## Nb$_2$CoO$_6$ (space group Pbcn)
r2SCANh results
theoretical least direct gap: 3.03 eV

## ottemannite Sn2S3 (space group Pnma)
B3LYP results
remark: it relaxed far from the starting structure
theoretical least direct gap: 2.34 eV

## TiCu$_2$Rb$_2$S$_4$ (space group P4$_2$/mcm), geometry optimized with r2SCAN
LC-ωPBE results
theoretical least direct gap: 7.77 eV

## BaTiSi3O9 (space group P-6c2)
revTPSS results
theoretical least direct gap: 3.42 eV